| crystal | space group | case | theory | remark | result |
|---|---|---|---|---|---|
| a-AlOF | - | reaction AlCl* + F* + SiCl4(g) → AlCl2* + SiFCl3(g) at a top Al atom (originally bonded to 4 F and 2 O), rebuilt surface, 1.39 nm² simulation cell | rev-vdW-DF2//r²SCAN+rVV10 | not checked against measurements; a state may be metastable; one site of one small amorphous model | reaction energy of the ligand's uptake -0.03 eV |
| tetragonal rutile tin(IV) oxide | - | Zn_Sn–Nb_Sn center, charge -1, atom: O with 1 Nb at 1.87 Å, 1 Sn at 2.05 Å and 1 Zn at 2.32 Å, 1.9 Å from the defect | r²SCAN ΔSCF | such values missed their lab check | core-level O 1s binding-energy shift (relative to the perfect crystal) -0.52 eV; initial-state part of the O 1s shift (relative to the perfect crystal) -0.22 eV; final-state (screening) part of the O 1s shift (relative to the perfect crystal) -0.30 eV |
| bare (110)-oriented tungsten surface | - | surface W atom (bonded to 10 W, and to Cl and Al of the adsorbate; 0.1 Å above the adsorbate-free surface's top heavy atom) beside reacted AlMe2Cl (split into C2H6Al (on W) and Cl (on W)), adsorbed at a surface density of 0.88 × 10¹⁴ per cm² | PBEsol ΔSCF on r²SCAN+rVV10 geometries | its lab check passed, but had no case like this; other products may be lower | core-level W 4f7/2 binding energy (from the Fermi level, calibrated to one measured line) 31.27 eV; core-level W 4f7/2 binding-energy shift (relative to the substrate's own line) -0.12 eV |
| a free-standing (011) film of 8 cation layers cut from polar orthorhombic (Pca21) HfO2 | - | polar axis c, with 1 × (Cl⁻ added on the positive face and H⁺ added on the negative face) per 37 Å² cell | HSE06 on r²SCAN+rVV10 geometries | this method missed its lab check; sensitive to the arrangement of H; the k-mesh can miss a band edge | ionisation energy (from the bulk band edge, polarization's positive face) 9.72 eV; ionisation energy (from the bulk band edge, polarization's negative face) 6.84 eV |
| Zn-Hf co-doped h-BN-like AlN (4.17% Zn, 4.17% Hf of cation sites), constrained to be planar | - | σ = 0, single SQS configuration, Al44Zn2Hf2N48 | r²SCAN+rVV10 | - | effective coordination number of N 4.6; mean bond length of N 1.956 Å |
| electron-induced dipolar dissociation of gaseous GeHF into F⁻ and GeH⁺ | - | - | B2GP-PLYP-D3(BJ)//ωB97X-D3(BJ) | not checked against measurements | thermochemical threshold energy at 0 K 9.64 eV |
| amorphous InGaZnO4 cooled from the melt at 270 K/ps | - | O atom (bonded to 3 In and 1 Ga; 3.61 Å from the defect) at an O vacancy (charge 0; the missing O was bonded to 1 In, 1 Ga and 2 Zn; nearest metals Ga at 1.5 Å, In at 1.9 Å, Zn at 2.2 Å, Zn at 2.5 Å and In at 3.5 Å) | r²SCAN | such values missed their lab check; a learned potential made the glass | quadrupole coupling C_Q of ¹⁷O 2.28 MHz; field-gradient asymmetry η 0.49 |
| gas-phase ion-pair formation e⁻ + GaMe2(OSiMe3) → GaMe2⁺ + OSiMe3⁻ + e⁻ | - | - | ωB97M-V//ωB97X-D3(BJ) | not checked against measurements | thermochemical threshold energy at 0 K 7.82 eV |
| w-aluminium nitride | - | Li_Al–B_Al center, lowest formation energy configuration for each q | r²SCAN | not checked against measurements | lowest principal value of the elastic dipole (positive if it expands the crystal) (charge -2, Fermi level at the valence band top) -21.7 eV; middle principal value of the elastic dipole (positive if it expands the crystal) (charge -2, Fermi level at the valence band top) -1.7 eV; highest principal value of the elastic dipole (positive if it expands the crystal) (charge -2, Fermi level at the valence band top) 2.2 eV |
| a-InGaZnO (In:Ga:Zn = 2:1:2) | - | O atom (bonded to 1 In and 2 Zn at 1.89 to 2.08 Å), quenched sample no. 1, free of defects | r²SCAN | such values missed their lab check; a learned potential made the glass | quadrupole coupling C_Q of ¹⁷O 4.54 MHz; field-gradient asymmetry η 0.43 |
| WSi2 | I4/mmm | free-standing 0.39 nm thick (001) film, 3 atomic layers, both faces Si-terminated and cut 1.29 Å above the next W layer, 300 K, current along [110] | PBEsol on rescaled r²SCAN geometries | not checked against measurements; a lower magnetic state may have been missed | ballistic conductance per width 7.55 G₀/nm; ballistic conductance per cross-sectional area 1.50 ×10¹⁵ S/m²; ratio to the bulk's ballistic conductance per area 10.9; ratio to the bulk's conductivity (at the same constant relaxation time) 8.50 |
| dehydrated amorphous SiO2 surface exposing strained silicon atoms and bearing 1.4 free OH groups per square nanometer | - | C atom (in C3H8N; bonded to 3 H and N) of reacted Zr(NEtMe)4 (split into C9H24N3Zr (on O and Si) and C3H8N (on Si)), adsorbed at a surface density of 0.69 × 10¹⁴ per cm² | HSE06 ΔSCF on r²SCAN+rVV10 geometries | not checked against measurements; one small patch, and a learned potential made the glass; the surface is metastable, as it has a lower form; other products may be lower | core-level C 1s binding-energy shift (relative to C bonded to 3 H and N in gaseous Zr(NEtMe)4) -0.51 eV |
| cubic scandium trialuminide | Pm-3m | manganese diffusion via vacancies, Al-site species + V_Al pair, chemical-potential range cut off by elemental precipitation or spontaneous vacancies, stability against other compounds not imposed | PBEsol on r²SCAN geometries | the same calculation in r2SCAN missed its lab check; diffusion in real samples may be far faster | activation energy of diffusion with equilibrium vacancies (Al-rich) 2.97 eV; activation energy of diffusion with equilibrium vacancies (Sc-rich) 2.34 eV |
| amorphous Al2O3 film surface with an areal OH density of 7.2/nm² | - | reaction O-H* + MoO2Br2 → O-MoO2Br* + HBr at a full inhibitor layer of acetylacetone (enol) (bound by Hacac + OH* → C5H7O2* + H2O; 3.6 per nm²), less one molecule per cell,, 1.11 nm² slab cell, gas phase at 10 Pa | transition-state theory on optB88-vdW//r²SCAN+rVV10 | not checked against measurements; an unconfirmed saddle; one patch of a glass that a learned potential made; the slab has a lower form; with estimated vibrations | Arrhenius activation energy of the reaction from the adsorbed state (400 °C) 0.49 eV; log10 of the rate constant of the reaction from the adsorbed state in s⁻¹ (400 °C) 9.5; log10 of the reverse rate constant in s⁻¹ (400 °C) 11.2; log10 of the reaction probability per collision (400 °C) -0.8 |
| AlCl3 adsorbed on fluorinated hexagonal La2O3(0001), with 15.0 F per nm² | - | coverage 0.83 × 10¹⁴ cm⁻², molecular state | ωB97M-V//r²SCAN+rVV10 | not checked against measurements; one of several forms of this termination; the surface is metastable, as it has a lower form; a bond of the surface opens | adsorption energy (against half a free Al2Cl6 molecule) -1.81 eV |
| (2×1)-reconstructed Si(001) slab with the remaining surface sites capped by Cl atoms | - | reaction SiH3CH3(g) → SiH3* + CH3* (dissociative adsorption) at the two atoms of one dimer (bare Si and bare Si), 2.36 nm² surface cell | HSE06-D3(BJ)//r²SCAN+rVV10 | its k-points omit Γ, so the gap may be too wide | theoretical gap of the thin slab with its surface states (before the step) 1.56 eV; highest occupied level of the slab (before the step, relative to vacuum) -6.31 eV; lowest unoccupied level of the slab (before the step, relative to vacuum) -4.75 eV; theoretical gap of the thin slab with its surface states (at the transition state) 1.73 eV; theoretical gap of the thin slab with its surface states (with the products adsorbed) 2.29 eV |